{"compound": "RuPtRh4Co2Al8", "space_group": "P2/m", "method": "LDA", "average DOS within approximately ±0.4 eV of the Fermi level [states/eV per atom]": 0.387}
{"compound": "Ru₂AlSi", "space_group": "P4/mmm", "method": "GGA-PBEsol", "elastic tensor component C13 [GPa]": 150.4, "elastic tensor component C33 [GPa]": 419.7, "elastic tensor component C44 [GPa]": 117.2, "Poisson's ratio (Hill)": 0.279, "longitudinal wave speed c_L in a polycrystal [km/s]": 7.058, "v_t (polycrystal) [km/s]": 3.909}
{"compound": "Ti₂TaSi₂(101) slab", "space_group": "P4/mbm", "system": "9.0 Å slab", "method": "r²SCAN", "mean NN distance [Å]": 2.500, "distance between the top and bottom atomic planes of the slab [Å]": 8.450, "shortest interatomic distance [Å]": 2.356}
{"compound": "SrTaIr₂Al", "space_group": "I4̄m2", "system": "Zn_Al, on 1 of 5 sublattice sites", "method": "HSE06", "average DOS within approximately ±0.4 eV of the Fermi level [states/eV per atom]": 0.509}
{"compound": "ZrPt₂S₃Se₃", "space_group": "P3m1", "system": "As_Se (site 2 of 3), on 1 of 12 sublattice sites", "method": "HSE06+D3(BJ)", "calculated energy gap between occupied and unoccupied states [eV]": 0.000}
{"compound": "demicheleite-(Br) (bismuth sulfobromide)", "space_group": "Pnma", "system": "Se_Br, on 1 of 8 sublattice sites", "method": "PBE0@PBE", "calculated energy gap between occupied and unoccupied states [eV]": 1.634, "total spin magnetic moment of the cell [μ_B]": 1, "maximum spin magnetic moment on a single atom [μ_B]": 0.316}
{"compound": "Pb3Sn3SeTe5", "space_group": "P2/m", "method": "GGA-PBEsol", "volume [Å3/atom]": 31.4}
{"compound": "TiPt₇", "space_group": "C2/m", "system": "Zr_Ti, on 1 of 4 sublattice sites", "method": "mBEEF", "average DOS within approximately ±0.4 eV of the Fermi level [states/eV per atom]": 0.808}